[PET-MAD (a learned potential)] a Σ3 twist (110) grain boundary in Cu, second form, with S in hole 3 and its tight atom taken out: segregation energy per defect = -0.838 eV, boundary energy = 0.503 J/m², excess volume = 0.820 Å
[PET-MAD (a learned potential)] Σ5(310) Mo grain boundary with S at interstitial sites 1 and 3: segregation energy per defect = -2.13 eV, boundary energy = -2.70 J/m², excess volume = 1.78 Å